compound & symmetry & method & θ$_{D}$ from the mean sound velocity [K] \\
\hline
F$_{6}$GaLiSn & No. 149 & PBEsol & 326.2 \\
BiMg$_{2}$O$_{6}$Sb & No. 148 & PBEsol & 502.5 \\
SrPtAs2 & P2/m & HISS & 242.4 \\
Al$_{3}$AsInP$_{3}$ & No. 25 & PET-OMAD-S (machine-learned potential) & 384.7 \\
Li2PbF6 & P-31m & LDA & 379.5 \\
LiSbSr & No. 187 & PBEsol & 257.4 \\
W3Zn2CdGa6 & Fmmm & PBEsol & 388.4 \\
AuGeZr & No. 187 & PBEsol & 272.1 \\
Ca$_{2}$MgNi$_{2}$ & No. 71 & PBEsol & 333.0 \\
Al$_{4}$InN$_{5}$ & No. 82 & r2SCAN & 756.8 \\
P$_{2}$SiSr & No. 122 & PBEsol & 340.7 \\
BeCd$_{3}$Se$_{4}$ & No. 121 & PBEsol & 223.6 \\
CNaP & No. 9 & PET-OMat-S (machine-learned potential) & 184.7 \\
As$_{2}$B$_{5}$Bi$_{2}$Sb & No. 160 & PBEsol & 434.6 \\
In2Al2N3Sb & Pm & PET-OMat-S (machine-learned potential) & 346.0 \\
CdS$_{5}$SeZn$_{5}$ & No. 156 & PBEsol & 308.3 \\